r2SCAN gives a complex of antisite Ga on the As sublattice and an As monovacancy in ZB gallium arsenide (net charge -1 e) an As Bader charge (one atom, 5.2 Å from the defect center) of -0.66 e, an avg. Bader charge (2 As sites, 5.3 Å from defect center) of -0.67 e and an As Bader charge (one atom, 5.9 Å from the defect center) of -0.66 e.